{"compound": "orthorhombic YCoIr4", "space_group": "Cmmm, #65", "method": "GGA-PBEsol", "mean nearest-neighbour (NN) distance of iridium for a coordination number of 6 [Å]": 2.586}